Calculated properties

crystal; system; method; remark; TS energy relative to separated reactants [eV]; activation energy from the adsorbed state [eV]; ΔE_TS, inhibited minus uninhibited surface, each at its best site [eV]; energy of the adsorbed products relative to the separated reactants [eV]; ΔE, separated reactants → separated products [eV]
amorphous SiO2 film surface with an areal OH density of 4.1/nm²; "reaction O-H* + Ru(acac)2(CO)2 → O-Ru(acac)(CO)2* + Hacac (Ru(acac)2(CO)2 = bis(acetylacetonato)dicarbonylruthenium) at a full inhibitor layer of acetic acid (bound by AcOH + OH* → C2H3O2* + H2O; 3.4 per nm²), less one molecule per cell,, 1.45 nm² supercell"; rev-vdW-DF2//r2SCAN+rVV10; "not checked against measurements; one patch of a glass that a learned potential made; the slab has a lower form"; 0.57; 1.47; 0.70; -0.16; 0.72